Relaxed structures from a DFT study of Mn on Al's site at the As core of the perfect 60° dislocation in AlAs (F-43m)

They can include metastable forms and reference structures, such as a clean host or a free molecule. Learned potentials proposed many of the starting structures, and made any amorphous part.

The defect in the dipole's cell (Al287As288Mn, charge +2, net moment 4 μB), relaxed in r2SCAN:
576
Lattice="18.933 -19.7561 -0.9002 22.6942 19.7561 0.4501 0 0 16.0645" pbc="T T T"
As 24.808 -0.427 -0.239
As 23.011 -3.696 0.011
Al 18.328 -2.862 0.006
Al 25.324 -2.858 0.011
Al 23.185 -6.16 0.14
As 16.081 -3.736 0.102
As 20.688 -16.874 0.188
Al 23.059 -16.046 0.173
As 23.211 -13.573 0.224
As 25.618 -10.266 0.23
Al 20.937 -9.448 0.219
As 20.875 -6.983 0.163
As 27.969 -6.903 0.2
Al 16.26 -6.19 0.227
As 30.357 -3.415 0.164
Al 16.144 -16.059 0.254
As 16.296 -13.604 0.312
Al 25.561 -12.757 0.25
Al 18.594 -12.746 0.257
As 18.633 -10.284 0.263
Al 27.958 -9.42 0.274
Al 30.309 -5.979 0.255
As 11.172 -0.734 0.337
Al 14.068 -9.51 0.368
As 14.007 -7.078 0.369
Al 11.64 -3.115 0.415
Al 32.906 -2.758 0.448
As 11.776 -10.31 0.481
Al 9.441 -6.399 0.587
As 40.533 -0.437 0.579
Al 35.986 0.428 0.633
As 7.128 -7.075 0.704
As 9.434 -4.004 0.702
As 33.591 -0.364 0.697
Al 5.172 -2.847 0.847
As 36.532 2.847 0.769
Al 32.189 3.936 0.939
Al 34.486 7.03 0.881
As 5.818 -0.432 1.026
Al 1.288 0.441 0.993
As 32.168 6.337 0.99
Al 8.226 0.419 1.086
As 8.876 2.811 1.145
As 29.927 3.102 1.058
Al 29.836 10.265 1.088
Al 27.577 7.069 1.167
As 27.536 9.493 1.187
Al 11.365 3.522 1.313
As 11.334 6.051 1.269
As 25.321 6.185 1.298
Al 13.669 6.966 1.328
As 13.675 9.479 1.261
As 20.682 9.455 1.331
Al 16.026 10.293 1.319
Al 22.989 10.292 1.292
As 16.095 12.777 1.315
As 23.049 12.751 1.316
Al 18.458 13.576 1.344
Al 25.352 13.606 1.265
As 25.547 16.064 1.339
Al 25.452 3.741 1.364
As 18.411 6.167 1.388
Al 20.723 6.994 1.367
As 18.676 16.039 1.397
Al 21.057 16.888 1.386
As 16.25 2.865 1.476
As 23.208 2.862 1.475
Al 18.564 3.706 1.485
As 14.43 -0.495 1.689
As 28.256 -0.363 1.75
Al 16.681 0.422 1.708
Al 23.609 0.427 1.732
As 21.339 -0.429 1.763
As 19.507 -3.704 2.034
Al 21.791 -2.868 1.993
Al 30.255 0.912 2.013
As 26.613 -3.644 2.061
Al 14.925 -2.913 2.098
Al 28.963 -2.758 2.106
As 17.234 -16.905 2.247
Al 19.562 -16.036 2.204
Al 22.053 -12.739 2.231
As 22.104 -10.269 2.228
Al 24.43 -9.443 2.227
As 17.416 -7.005 2.235
As 24.394 -6.965 2.163
Al 19.7 -6.163 2.165
Al 26.723 -6.124 2.186
As 19.728 -13.574 2.256
Al 15.197 -12.76 2.333
As 29.121 -10.306 2.299
Al 17.49 -9.461 2.276
As 31.483 -6.876 2.288
As 15.211 -10.322 2.358
Al 12.867 -6.319 2.4
Al 33.869 -6.129 2.418
As 12.762 -3.899 2.396
Al 10.625 -9.562 2.512
As 34.044 -3.65 2.461
Al 36.487 -2.866 2.51
As 10.598 -7.153 2.563
As 37.057 -0.444 2.625
Al 39.436 0.418 2.596
Al 6.039 -6.233 2.734
Al 8.427 -3.113 2.746
Al 32.667 0.688 2.742
As 6.124 -3.792 2.836
Al 35.525 3.769 2.793
As 33.232 3.056 2.918
As 35.597 6.195 2.864
As 2.329 -0.413 3.018
Al 4.701 0.45 3.025
Al 31.028 7.088 3.019
As 9.007 -0.736 3.094
As 5.252 2.878 3.096
Al 7.67 3.658 3.146
Al 28.773 3.892 3.095
As 30.991 9.498 3.073
As 7.785 6.142 3.171
As 28.736 6.301 3.156
Al 26.405 10.304 3.21
Al 10.154 6.929 3.255
Al 24.169 7.007 3.311
As 17.192 9.456 3.335
As 24.12 9.457 3.292
Al 19.523 10.276 3.339
Al 12.508 10.351 3.251
As 26.433 12.745 3.258
Al 21.922 13.581 3.332
As 12.658 2.76 3.363
As 26.601 2.903 3.374
Al 14.993 3.67 3.445
As 14.881 6.149 3.356
As 21.884 6.162 3.378
Al 17.216 6.982 3.383
As 19.593 12.742 3.35
As 22.136 16.041 3.393
Al 24.469 16.915 3.356
As 19.756 2.866 3.516
Al 22.042 3.707 3.472
Al 13.149 0.323 3.594
Al 20.139 0.423 3.74
Al 27.037 0.493 3.712
As 17.858 -0.429 3.767
As 24.808 -0.43 3.778
As 23.01 -3.698 4.03
Al 18.332 -2.864 4.026
Al 25.323 -2.861 4.028
As 16.087 -3.735 4.123
As 20.671 -16.871 4.21
Al 23.033 -16.026 4.203
As 23.202 -13.56 4.244
As 25.615 -10.264 4.245
Al 20.936 -9.452 4.236
As 20.873 -6.986 4.181
As 27.969 -6.907 4.214
Al 16.265 -6.191 4.246
Al 23.183 -6.163 4.157
As 30.359 -3.417 4.178
Al 16.147 -16.06 4.27
As 16.294 -13.603 4.332
Al 25.554 -12.752 4.267
Al 18.594 -12.749 4.273
As 18.63 -10.286 4.281
Al 27.958 -9.425 4.287
Al 30.31 -5.982 4.269
Al 14.078 -9.535 4.382
As 14.024 -7.109 4.379
Al 11.617 -3.079 4.392
As 11.11 -0.697 4.366
As 11.789 -10.344 4.486
Al 32.91 -2.759 4.463
Al 9.446 -6.426 4.593
As 40.499 -0.439 4.604
Al 35.996 0.429 4.646
As 7.127 -7.088 4.715
As 9.44 -4.033 4.696
As 33.6 -0.365 4.71
As 36.533 2.85 4.785
Al 5.133 -2.856 4.856
Al 34.492 7.003 4.892
Al 1.234 0.45 5.032
Al 8.114 0.368 5.039
Al 32.188 3.928 4.954
As 32.169 6.327 5.004
As 5.714 -0.433 5.066
As 29.926 3.096 5.072
Al 29.835 10.253 5.101
As 8.836 2.762 5.165
Al 27.575 7.063 5.182
As 27.533 9.486 5.201
Al 11.33 3.487 5.316
As 11.323 6.024 5.287
As 25.319 6.18 5.313
Al 13.659 6.95 5.342
As 20.674 9.447 5.346
As 13.669 9.466 5.278
Al 16.02 10.285 5.336
Al 22.981 10.285 5.307
As 23.036 12.745 5.332
As 16.089 12.769 5.332
Al 25.339 13.597 5.28
Al 25.451 3.736 5.38
As 18.401 6.156 5.403
Al 20.714 6.985 5.383
Al 18.451 13.571 5.363
As 18.663 16.035 5.418
As 25.517 16.055 5.356
Al 21.039 16.884 5.412
As 16.23 2.85 5.492
As 23.206 2.858 5.491
Al 18.55 3.693 5.502
As 14.337 -0.505 5.736
Al 16.623 0.404 5.733
Al 23.608 0.424 5.748
As 21.337 -0.433 5.78
As 28.257 -0.367 5.765
Al 21.788 -2.872 6.013
Al 30.259 0.905 6.02
As 19.502 -3.705 6.058
As 26.614 -3.647 6.076
Al 14.928 -2.911 6.116
Al 28.964 -2.76 6.121
Al 19.558 -16.035 6.231
As 22.103 -10.268 6.247
Al 24.43 -9.444 6.245
As 24.395 -6.967 6.179
Al 19.697 -6.165 6.185
Al 26.724 -6.126 6.2
As 17.231 -16.905 6.268
As 19.726 -13.573 6.276
Al 22.051 -12.738 6.257
As 29.119 -10.309 6.313
Al 17.486 -9.461 6.296
As 17.411 -7.004 6.259
As 31.481 -6.878 6.304
As 12.776 -3.936 6.339
Al 15.194 -12.756 6.356
As 15.204 -10.315 6.391
Al 12.873 -6.357 6.395
Al 33.867 -6.131 6.435
Al 10.633 -9.614 6.512
As 10.615 -7.218 6.543
As 34.041 -3.651 6.479
Al 36.481 -2.866 6.532
As 37.05 -0.444 6.648
Al 39.426 0.419 6.628
Al 6.026 -6.264 6.741
Al 8.379 -3.195 6.715
As 6.079 -3.824 6.837
Al 32.67 0.686 6.755
Al 35.525 3.771 6.814
As 33.231 3.056 6.936
As 35.594 6.198 6.891
As 2.286 -0.409 7.047
Al 31.025 7.074 7.033
As 8.807 -0.78 7.089
Al 4.636 0.469 7.056
As 5.23 2.886 7.118
Al 28.772 3.884 7.111
As 30.989 9.481 7.086
Al 7.645 3.661 7.154
As 7.778 6.142 7.184
As 28.732 6.292 7.171
Al 26.397 10.292 7.224
Al 10.148 6.926 7.267
Al 24.165 7 7.326
As 24.113 9.45 7.307
Al 12.506 10.348 7.266
As 26.419 12.731 7.271
As 12.623 2.758 7.399
As 26.599 2.898 7.389
As 14.871 6.139 7.374
As 21.88 6.156 7.393
Al 17.211 6.975 7.4
As 17.188 9.45 7.351
Al 19.52 10.272 7.356
As 19.59 12.738 7.368
Al 21.919 13.578 7.352
As 22.129 16.038 7.415
Al 24.461 16.913 7.382
As 19.754 2.861 7.529
Al 14.987 3.66 7.467
Al 22.039 3.702 7.486
Al 13.156 0.363 7.709
Al 27.038 0.49 7.727
As 17.841 -0.432 7.777
As 24.81 -0.432 7.792
Al 20.129 0.418 7.751
As 23.012 -3.7 8.046
Al 18.317 -2.865 8.047
Al 25.325 -2.863 8.043
As 20.672 -16.87 8.236
Al 23.038 -16.032 8.246
As 20.875 -6.986 8.198
As 27.969 -6.906 8.229
Al 23.185 -6.164 8.173
As 16.065 -3.731 8.151
As 30.357 -3.417 8.194
As 11 -0.899 8.161
Al 16.144 -16.06 8.29
As 23.203 -13.564 8.267
Al 25.556 -12.756 8.291
Al 18.594 -12.748 8.292
As 18.631 -10.286 8.298
As 25.616 -10.266 8.262
Al 20.936 -9.451 8.254
Al 27.957 -9.423 8.302
Al 16.252 -6.189 8.268
Al 30.309 -5.981 8.284
As 16.294 -13.604 8.35
Al 14.064 -9.509 8.412
As 13.997 -7.073 8.423
Al 11.616 -3.287 8.352
As 11.776 -10.323 8.526
Al 32.907 -2.758 8.48
Al 9.446 -6.568 8.572
As 9.435 -4.201 8.596
As 40.5 -0.437 8.634
As 7.109 -7.127 8.721
As 33.593 -0.364 8.728
Al 35.988 0.43 8.667
As 36.531 2.85 8.804
Al 5.143 -2.867 8.87
Al 34.489 7.019 8.92
Al 32.189 3.931 8.972
As 32.168 6.331 9.024
As 5.663 -0.423 9.081
Al 7.987 0.442 9.061
Al 1.239 0.451 9.079
As 29.926 3.1 9.091
Al 29.822 10.222 9.115
As 8.813 2.791 9.185
Al 27.57 7.05 9.198
As 27.521 9.47 9.215
As 11.317 6.042 9.307
As 25.314 6.174 9.329
As 13.67 9.47 9.294
Al 22.985 10.287 9.324
As 23.042 12.746 9.349
As 16.09 12.771 9.348
Al 25.344 13.599 9.297
Al 11.332 3.518 9.363
Al 25.449 3.732 9.396
As 18.405 6.159 9.418
Al 13.661 6.956 9.363
Al 20.718 6.987 9.398
As 20.678 9.449 9.363
Al 16.021 10.287 9.352
Al 18.452 13.572 9.381
As 18.665 16.036 9.437
As 25.524 16.057 9.377
Al 21.041 16.886 9.437
As 16.238 2.857 9.507
As 23.204 2.855 9.506
Al 18.559 3.696 9.516
Al 16.624 0.412 9.747
As 14.328 -0.489 9.777
As 21.338 -0.435 9.788
As 28.258 -0.365 9.781
Al 23.608 0.422 9.76
Al 21.788 -2.873 10.026
Al 30.256 0.91 10.043
As 19.502 -3.707 10.07
As 26.615 -3.646 10.092
Al 14.888 -2.911 10.137
Al 28.964 -2.759 10.137
As 24.396 -6.966 10.195
Al 19.697 -6.166 10.198
Al 26.725 -6.125 10.216
As 17.229 -16.904 10.286
Al 19.556 -16.032 10.253
As 19.727 -13.571 10.293
Al 22.052 -12.734 10.276
As 22.104 -10.266 10.264
As 29.121 -10.294 10.329
Al 17.487 -9.461 10.311
Al 24.432 -9.443 10.261
As 17.412 -7.005 10.271
As 31.483 -6.872 10.319
As 9.651 -0.943 10.295
Al 15.194 -12.755 10.37
As 15.205 -10.314 10.402
Al 12.84 -6.292 10.444
As 12.697 -3.849 10.44
Al 33.869 -6.127 10.451
As 34.041 -3.648 10.496
Al 10.625 -9.568 10.56
As 10.584 -7.158 10.611
Al 8.549 -3.221 10.603
Al 36.481 -2.864 10.55
Al 6.062 -6.224 10.746
As 37.047 -0.442 10.667
Al 39.422 0.421 10.651
As 6.202 -3.774 10.816
Al 32.667 0.688 10.775
Al 35.524 3.772 10.831
As 35.594 6.199 10.91
As 33.23 3.057 10.954
As 2.329 -0.408 11.081
Al 4.712 0.44 11.145
Al 28.773 3.89 11.129
Al 31.028 7.085 11.054
As 30.989 9.495 11.108
As 5.255 2.876 11.151
Al 7.679 3.659 11.226
As 7.786 6.147 11.207
As 28.735 6.299 11.189
Al 26.412 10.308 11.24
Al 10.152 6.946 11.295
Al 24.171 7.009 11.342
As 24.125 9.461 11.323
Al 12.51 10.357 11.283
As 26.451 12.753 11.281
As 12.659 2.804 11.415
As 26.601 2.902 11.406
As 14.888 6.161 11.39
As 21.886 6.163 11.409
Al 17.224 6.988 11.415
As 17.196 9.461 11.367
Al 19.528 10.279 11.372
As 19.598 12.745 11.384
Al 21.927 13.583 11.369
As 22.144 16.042 11.434
Al 24.479 16.919 11.408
As 19.759 2.867 11.545
Al 15.008 3.685 11.481
Al 22.044 3.708 11.502
Al 13.132 0.391 11.739
Al 27.039 0.493 11.743
As 17.858 -0.429 11.779
As 24.81 -0.43 11.807
Al 20.141 0.423 11.759
As 23.012 -3.699 12.06
Al 18.316 -2.865 12.054
Al 25.325 -2.861 12.059
As 20.875 -6.985 12.212
As 27.97 -6.902 12.247
Al 23.186 -6.163 12.189
As 16.064 -3.733 12.151
As 30.357 -3.414 12.211
As 20.676 -16.869 12.25
Al 16.142 -16.057 12.306
Al 23.044 -16.027 12.253
As 23.207 -13.559 12.282
Al 18.594 -12.746 12.308
Al 25.561 -12.75 12.308
As 18.632 -10.285 12.313
As 25.618 -10.261 12.279
Al 20.937 -9.45 12.27
Al 27.959 -9.417 12.321
Al 16.255 -6.189 12.278
Al 30.31 -5.978 12.302
As 10.954 -0.648 12.299
As 16.294 -13.602 12.365
Al 14.067 -9.51 12.42
As 14.002 -7.077 12.424
As 11.779 -10.32 12.546
Al 11.574 -3.056 12.482
Al 32.906 -2.757 12.497
Al 9.43 -6.374 12.628
As 40.508 -0.435 12.649
As 7.124 -7.068 12.747
As 9.386 -3.959 12.723
As 33.592 -0.363 12.746
Al 35.986 0.431 12.685
As 36.53 2.851 12.821
Al 5.223 -2.836 12.86
Al 34.488 7.022 12.937
As 6.008 -0.486 13.003
Mn 8.578 0.315 12.966
Al 32.188 3.934 12.99
As 32.168 6.334 13.042
Al 1.251 0.448 13.092
As 29.925 3.102 13.108
Al 29.837 10.269 13.133
As 8.949 2.811 13.196
Al 27.578 7.071 13.214
As 27.538 9.496 13.233
As 11.353 6.097 13.323
As 25.323 6.186 13.345
As 13.683 9.495 13.31
Al 22.993 10.294 13.339
Al 25.365 13.606 13.307
Al 11.356 3.589 13.367
Al 25.454 3.741 13.412
As 18.412 6.168 13.435
Al 13.684 6.989 13.38
Al 20.724 6.995 13.415
As 20.685 9.456 13.378
Al 16.032 10.301 13.369
As 16.097 12.782 13.365
As 23.059 12.753 13.362
Al 18.459 13.578 13.396
As 25.59 16.059 13.372
As 16.25 2.868 13.524
As 23.209 2.862 13.522
Al 18.566 3.706 13.533
As 18.671 16.041 13.452
Al 21.048 16.889 13.452
As 14.398 -0.486 13.749
As 21.344 -0.43 13.802
As 28.256 -0.363 13.798
Al 16.665 0.424 13.754
Al 23.613 0.427 13.775
Al 21.788 -2.869 14.039
As 19.502 -3.704 14.08
As 26.615 -3.644 14.109
Al 14.913 -2.907 14.15
Al 30.254 0.912 14.061
As 24.396 -6.964 14.211
Al 19.698 -6.163 14.212
Al 26.725 -6.123 14.234
Al 28.964 -2.757 14.154
As 17.23 -16.903 14.3
Al 19.557 -16.03 14.262
As 19.728 -13.569 14.308
Al 22.053 -12.734 14.289
As 22.105 -10.265 14.279
As 29.123 -10.29 14.348
Al 17.489 -9.461 14.325
Al 24.433 -9.442 14.278
As 17.414 -7.005 14.283
As 31.484 -6.869 14.337
Al 15.194 -12.753 14.385
As 15.206 -10.312 14.414
Al 12.854 -6.302 14.443
As 12.739 -3.873 14.432
Al 33.87 -6.125 14.468
As 34.042 -3.647 14.512
Al 10.619 -9.541 14.561
As 10.583 -7.126 14.609
Al 36.482 -2.864 14.564
As 37.048 -0.442 14.68
Al 39.423 0.421 14.661
Al 6.046 -6.223 14.783
Al 8.431 -3.079 14.804
Al 32.665 0.689 14.792
Al 35.523 3.774 14.847
As 6.135 -3.782 14.876
As 35.595 6.201 14.924
As 2.415 -0.413 15.048
Al 4.843 0.41 15.006
As 33.23 3.058 14.97
As 5.29 2.863 15.129
Al 28.774 3.896 15.145
Al 31.028 7.096 15.068
As 30.99 9.507 15.122
As 9.119 -0.71 15.169
Al 7.709 3.656 15.163
As 7.795 6.146 15.218
As 28.737 6.306 15.205
Al 10.158 6.951 15.307
As 24.125 9.461 15.34
Al 26.41 10.309 15.259
Al 12.511 10.361 15.301
As 26.441 12.75 15.306
As 12.668 2.788 15.411
As 26.602 2.906 15.423
As 14.892 6.162 15.406
As 21.888 6.166 15.426
Al 17.226 6.991 15.433
Al 24.173 7.011 15.359
As 17.199 9.465 15.383
Al 19.532 10.283 15.388
As 19.605 12.748 15.398
Al 21.937 13.587 15.379
As 22.169 16.046 15.437
Al 24.515 16.921 15.393
Al 15.007 3.684 15.498
Al 22.047 3.711 15.519
As 19.763 2.87 15.563
Al 13.203 0.371 15.698
As 17.876 -0.425 15.797
Al 20.152 0.426 15.778
Al 27.038 0.496 15.761
